Task: estimate the DFT-r2SCAN result for ZnTe [F-43m] (in tension along [111], other stresses relaxed).
Answer: distance between the Zn-Te neighbours that the load stretches most (at 0% tensile strain) 2.648 Å, distance between the Zn-Te neighbours that the load stretches most (at 1% tensile strain) 2.662 Å, distance between the Zn-Te neighbours that the load stretches most (at 2.5% tensile strain) 2.683 Å, distance between the Zn-Te neighbours that the load stretches most (at 5% tensile strain) 2.727 Å, distance between the Zn-Te neighbours that the load stretches most (at 7.5% tensile strain) 2.777 Å and distance between the Zn-Te neighbours that the load stretches most (at 10% tensile strain) 2.842 Å

Q: What does optB86b-vdW on r2SCAN geometries give for Si vacancy (V_{Si}) diffusion in niobium disilicide [P6_222] (self-diffusion) (remark: not checked against measurements; activation energies built on it missed their lab check)?
A: The migration barrier (within the (001) plane) is 0.65 eV and the upper bound on the migration barrier (in all three dimensions) is 0.76 eV.

Task: estimate the optB86b-vdW on r2SCAN geometries result for vacancy-mediated Ti diffusion in niobium mononitride [P-6m2] (substitutional on the Nb site, paired with V_Nb) (remark: not checked against measurements; activation energies built on it missed their lab check).
Answer: migration barrier (within the (001) plane) 2.93 eV, upper bound on the migration barrier (in all three dimensions) 3.36 eV and top of the highest hop in which the guest moves (above the lowest guest-vacancy pair) 2.36 eV

Q: What does DFT-r2SCAN give for the 13 O atoms (those within 4 Å of the defect) at an O vacancy (charge 0; the missing O was bonded to 3 Ga; nearest metals Ga at 1.5 Å, Ga at 1.5 Å, Ga at 2.4 Å, Ga at 3.0 Å and Ga at 3.0 Å) in amorphous indium gallium oxide with an atomic In:Ga ratio of 1:2 (remark: not checked against measurements; a learned potential made the glass)?
A: The mean initial-state O 1s binding-energy shift (relative to the same atoms without the defect) is 0.02 eV.

Q: What does r2SCAN+rVV10 give for a surface Al atom (bonded to 6 Al, and to Pt of the adsorbate; 0.7 Å above the adsorbate-free surface's top heavy atom) beside the adsorbed product of the step Pt(MeCp)Me3 → Pt(MeCp)Me2* + Me* on adsorbate-free Al(111) (0.91 nm⁻² coverage) (remark: the product may have lower forms)?
A: The shortest bond length Al-Al is 2.89 Å, the longest bond length Al-Al is 2.92 Å and the bond length Al-Pt (to the adsorbate) is 2.44 Å.

Q: What does PBEsol ΔSCF on r2SCAN+rVV10 geometries give for a surface Mo atom (bonded to 10 Mo, and to C and Co of the adsorbate; level with the adsorbate-free surface's top heavy atom) beside the adsorbed product of the step CCTBA → CO* + C11H10Co2O5* (CCTBA dissociates at its Co-C bond) on bare Mo(110) (coverage 0.89 per nm²) (remark: its lab check passed, but had no case like this; the product may have lower forms)?
A: The core-level Mo 3d5/2 binding energy (from the Fermi level, calibrated to one measured line) is 227.76 eV and the core-level Mo 3d5/2 binding-energy shift (relative to the substrate's own line) is -0.13 eV.

Q: What does r2SCAN-D4/SMD//B3LYP-D4 with no outer waters and a literature proton hydration energy give for the aqueous equilibrium [Ce(C2H4NO2)2(H2O)5]⁺ ⇌ [Ce(C2H4NO2)2(OH)(H2O)3] + H2O + H⁺ (ligand, in any protonation state: glycinate) (remark: the same calculation in ωB97M-V/SMD missed its lab check; the method's mean absolute error on like measurements is 4.0 log units; Ce's f orbital was held fixed, which can move it by several kJ/mol)?
A: The pKa at 25 °C is 10.8.

Q: What does r2SCAN on HSE06 geometries give for an Y-for-Al substitution adjacent to a Li-for-Al substitution in wurtzite aluminium nitride [P6_3mc] (charge -1, spin 1/2, about Cs symmetry, nucleus: Al with 4 N at 1.84 to 1.91 Å, 1.84 Å from the atom with the most spin, mean of 2 alike) (remark: the isotropic part lacks core polarization)?
A: The isotropic ²⁷Al hyperfine coupling a is -24.5 MHz and the axial ²⁷Al hyperfine coupling b (A∥ = a + 2b) is 0.62 MHz.

Task: estimate the DD-r2SCAN result for Mg on Hf's site next to a vacancy of O in HfZrO4 [Pc] (an ordered alloy, in its lowest form at each charge) (remark: a doubtful electronic state; not checked against measurements).
Answer: relaxation volume (charge -1, Fermi level at the valence band top) 0.6 Å³ and relaxation volume (charge -1, Fermi level at the conduction band bottom) -1.6 Å³

Task: estimate the DFT-r2SCAN result for vacancy-mediated Li diffusion in molybdenum monophosphide [P-6m2] (Mo-substitutional, in a pair with V_Mo, rich limits at Δμi = 0 or zero vacancy formation energy, whichever is reached first, without other compounds) (remark: this method missed its lab check; a structure wasn't relaxed in its final electronic state; a saddle isn't fully relaxed; diffusion in real samples may be far faster).
Answer: activation energy of diffusion with equilibrium vacancies (Mo-rich) 6.03 eV and activation energy of diffusion with equilibrium vacancies (P-rich) 4.61 eV

Q: What does harmonic transition-state theory on optB88-vdW//rev-vdW-DF2 give for Si2H6(a) → SiH3SiH2(a) + H(a) on the Ir(211) surface with a preadsorbed fluorine density of 12.8 atoms/nm² (periodic surface cell of 1.09 square nanometres) (remark: the same calculation in rev-vdW-DF2 missed its lab check on clean surfaces' barriers; the layer rearranges into a higher form than its reference, and a lower one may exist; an adsorbate has partly split; an adsorbed state may be short-lived; the barrier may be too low, as DFT didn't follow the whole path; an earlier saddle may be higher)?
A: The log10 of the backward rate constant in s⁻¹ (300 °C, per site at unit coverages) is 4.1.

Q: What does DFT-r2SCAN give for an extra Co atom in amorphous MgAl2O4 (charge +1, mean over cells) (remark: a learned potential made the glass)?
A: The Bader charge of Co (at the start of migration) is 0.71 e, the net spin moment (at the start of migration) is 2 μB, the distance from Co to its nearest atom (at the start of migration) is 2.02 Å and the strain energy of the glass (at the start of migration) is 0.77 eV.

Q: What does RPBE//r2SCAN+rVV10 give for the etch step (*N)(*O)2SiF + HF(g) → (*N)(*O)SiF2 + *OH (HF breaking the Si-O back bond) on amorphous Si2N2O with 1.7 NH2, 3.4 OH and 3.4 NH per nm² (at the Si that starts bonded to F at 1.59, O at 1.62, O at 1.62 and N at 1.70 Å, whose 1.62 Å bond breaks, 1.18 nm² cell) (remark: not checked against measurements; one patch of a glass that a learned potential made; one site of one small amorphous model; the surface is metastable, as it has a lower form)?
A: The adsorption energy before reaction (negative if bound) is -0.48 eV and the reaction energy (from the separated reactants to the product, at the best site found) is -0.04 eV.

Task: estimate the DFT-HSE06 result for a W-for-Si substitution in zircon-type ZrSiO4.
Answer: distance from the W atom to its nearest neighbour, O (charge -1) 1.91 Å, displacement of the W atom from the lattice site (charge -1) 0.00 Å, distance from the W atom to its nearest neighbour, O (charge -4) 1.86 Å and displacement of the W atom from the lattice site (charge -4) 0.45 Å

Q: What does RPBE//rev-vdW-DF2 give for the reaction HCl* → Cl* + H* on Si-terminated Mo3Si(110) precovered with 11.8 N per nm² (periodic surface cell of 1.35 square nanometres) (remark: not checked against measurements; the surface itself rearranges; the layer rearranges into a lower form than its reference; an adsorbed state may be short-lived; the layer rearranges into a higher form than its reference, and a lower one may exist; the layer has a lower arrangement that the search missed; may include a further rebuilding of the surface)?
A: The reaction energy (each species adsorbed separately) is -2.55 eV.

Q: What does DFT-r2SCAN give for a Zn atom (bonded to 4 O; 2.73 Å from the defect) at an O vacancy (charge +2; the missing O was bonded to 1 In, 2 Ga and 1 Zn; nearest metals In at 2.4 Å, Ga at 2.5 Å, Zn at 2.7 Å, Ga at 2.8 Å and Zn at 3.2 Å) in amorphous In-Ga-Zn oxide (In:Ga:Zn = 1:4:1) (remark: not checked against measurements; a learned potential made the glass; includes a lasting rearrangement of the glass; without the cell's charged background, about 0.2 eV higher per unit of positive charge; with the core hole its sign may differ)?
A: The initial-state Zn 1s binding-energy shift (relative to its element's mean in the defect-free film) is -0.16 eV and the initial-state Zn 1s binding-energy shift (relative to the same atom without the defect) is 0.22 eV.

Q: What does DFT-r2SCAN give for an additional O atom in a-Ru50Zr50 (model-averaged, top saddle of the lowest-energy percolating diffusion path) (remark: a learned potential made the glass)?
A: The distance from O to the nearest host atom is 2.06 Å and the coordination number of O is 3.7.

Q: What does HSE06 ΔSCF give for a Zn atom (bonded to 4 O at 1.83 to 2.08 Å; 4.0 Å from the defect's centre; 2.4 Å into the amorphous InGaZnO4 from the interface) at C on O's site with added H (charge +7; 4.6 Å into the amorphous InGaZnO4 from the interface) in a stack of a-Al2O3-coated a-InGaZnO4 (remark: atoms' shifts narrowly missed their lab check; one small model of the interface; includes a wider rearrangement of the stack; an unsure alignment; atoms move off their sites)?
A: The core-level Zn 2p binding-energy shift (relative to the same atom without the defect) is 1.18 eV.

Q: What does RPBE on r2SCAN geometries give for one impact of a neutral 25 eV Ar atom on initially bare TiN(100), after adding 8.4 Cl per nm² (normal-incidence trajectory, lateral offset 1.36 Å from Cl (2.2 Å above top) and 1.01 Å from N (0.3 Å below top), T = 0 K) (remark: not checked against measurements; one trajectory, not a mean)?
A: The lasting energy change (of the relaxed slab and whatever left it, at rest, over the untouched slab and the free projectile) is 1.00 eV.

Task: estimate the rev-vdW-DF2 result for the reaction CO* → C* + O* on Si-terminated tetragonal WSi2(112) precovered with 9.6 CO per nm² (periodic surface cell of 1.24 square nanometres) (remark: the layer has a lower arrangement that the search missed; the surface itself rearranges; the search may have missed a lower arrangement of the layer; may include a further rebuilding of the surface; the layer is metastable).
Answer: C-O distance in the transition state (breaking bond) 1.92 Å, magnitude of the transition state's imaginary frequency (rigid slab) 234 cm-1, net Bader charge on the adsorbate in the transition state -3.06 e and zero-point correction to the forward barrier -0.04 eV

Task: estimate the rev-vdW-DF2 result for O diffusion along the coincidence interface of Ir(111) with two sheets of graphene (lattice-matched at 13:16 surface cells with a 13.9° twist, mismatch strain of -0.5% and -0.5% taken up by graphene) (remark: the same calculation in r2SCAN missed its lab check; an idealized interface).
Answer: energy of the substitutional O above the most stable state of O there 1.28 eV and energy of the interstitial O above the most stable state of O there 0.00 eV

Task: estimate the DFT-r2SCAN result for a B-for-Ga substitution adjacent to an As-for-N substitution in wurtzite gallium(III) nitride (charge +4, C1 symmetry, atom: the defect's B, with 2 N and 1 As as neighbours) (remark: further local modes may be missing).
Answer: single-atom (Einstein) wavenumber (stiffest axis, with all other atoms held) 970 cm-1, single-atom (Einstein) wavenumber (middle axis, with all other atoms held) 878 cm-1 and single-atom (Einstein) wavenumber (softest axis, with all other atoms held) 545 cm-1

Task: estimate the DFT-r2SCAN result for lead interstitial in hydrogenated silicon nitride glass (SiN:H), 20 at.% hydrogen (q = 0 e, averaged over the simulation cells) (remark: the glass is a bond-switching model; the guest binds to a flaw of the glass in some cells).
Answer: Bader charge of Pb (at the start of migration) 1.19 e, net spin moment (at the start of migration) 0.0 μB, distance from Pb to its nearest atom (at the start of migration) 2.21 Å and strain energy of the glass (at the start of migration) 5.23 eV

Q: What does RPBE//rev-vdW-DF2 give for CHCCHCCHC(a) → CHCCHCCH(a) + C(a) on the rhodium (100) surface (remark: the barrier may be too low, as DFT didn't follow the whole path)?
A: The activation barrier from the adsorbed reactant is 1.03 eV.

Task: estimate the transition-state theory with Eckart tunneling on r2SCAN-D4//ωB97X-D3(BJ) result for the gas-phase oxidative addition Rh(C2H4)2(acac) + CH3OH → RhH(C2H4)2(CH3O)(acac) (acac: acetylacetonate) (remark: the same calculation in ωB97M-V missed its lab check on rates; may be far slower at low pressure).
Answer: log10 of the rate constant in cm³ molecule⁻¹ s⁻¹ (100 °C, high-pressure limit) -31.8, log10 of the rate constant in cm³ molecule⁻¹ s⁻¹ (200 °C, high-pressure limit) -28.2, log10 of the rate constant in cm³ molecule⁻¹ s⁻¹ (300 °C, high-pressure limit) -25.8 and log10 of the rate constant in cm³ molecule⁻¹ s⁻¹ (400 °C, high-pressure limit) -24.0

Task: estimate the r2SCAN + Kubo-Greenwood on PBEsol geometries result for randomly placed Mg atoms on Ru sites in Ru [P63/mmc] (3.1 per 100 lattice sites, atoms at rest, averaged over directions).
Answer: residual resistivity 19.2 μΩ cm and residual resistivity per defect concentration 6.1 μΩ cm per % of sites

Task: estimate the DD-RSH-CAM result for a Te-for-S substitution in zinc-blende ZnS [F-43m].
Answer: transition level above valence band (+1/0) 0.40 eV and transition level below conduction band (+1/0) 3.69 eV

Task: estimate the PBEsol ΔSCF on r2SCAN+rVV10 geometries result for an N atom (in C8H24N4Ta; bonded to 2 C and Ta; accepting an H bond from O; one of 4 alike) of the adsorbed product of the step O-H* + Ta(NMe2)5 → O-Ta(NMe2)4* + HNMe2 on amorphous Ta2O5 with 4.7 OH groups/nm² (0.79 nm⁻² coverage) (remark: not checked against measurements; one small patch, and a learned potential made the glass; the surface is metastable, as it has a lower form; the product may have lower forms).
Answer: core-level N 1s binding-energy shift (relative to N bonded to 2 C and Ta in gaseous Ta(NMe2)5, a mean over 5 such atoms) -0.61 eV

Task: estimate the r2SCAN+rVV10 result for diamond(111), with one H on each top C atom, after adsorbing 2.3 O per nm² (0.88 nm² cell) (remark: from a provisional projection).
Answer: mean ICOHP of the intact back bonds to C before the modification (surface C bonded to 1 O of the added atoms) -10.78 eV and mean ICOHP of the intact back bonds to C after the modification (surface C bonded to 1 O of the added atoms) -10.71 eV

Task: estimate the DFT-HSE06 result for a Cu-for-Si substitution in 3C-carborundum [F-43m] (3C polytype, charge -1, spin 1, about C3v symmetry, nucleus: C with 3 Si at 1.82 Å and 1 Cu at 1.99 Å, 1.99 Å from the atom with the most spin).
Answer: isotropic ¹³C hyperfine coupling a -2.76 MHz, axial ¹³C hyperfine coupling b (A∥ = a + 2b) -0.56 MHz, net spin on the atom (in its Voronoi cell) 0.034 electrons and net p spin on the atom (in its PAW sphere) 0.018 electrons

Task: estimate the r2SCAN with HSE06 band edges result for a Nb-for-Al substitution in InAlP2 [P-4m2] (remark: such peaks were too low in GaN).
Answer: emission peak if radiative (electron capture at charge +1) 1.25 eV

Task: estimate the DFT-r2SCAN result for a Ga atom (bonded to 4 O; 3.76 Å from the defect) at an O vacancy holding one H (charge -1; as H on metal; the missing O was bonded to 3 In; nearest metals In at 1.4 Å, In at 2.2 Å, In at 2.6 Å, In at 3.6 Å and Ga at 3.8 Å) in amorphous In-Ga-Zn-O (In:Ga:Zn = 4:1:1) (remark: such values missed their lab check; a learned potential made the glass; metals trap two of the electrons, and in HSE06 such forms are almost never as stable as charge +1; includes a lasting rearrangement of the glass).
Answer: quadrupole coupling C_Q of ⁷¹Ga -10.1 MHz and field-gradient asymmetry η 0.75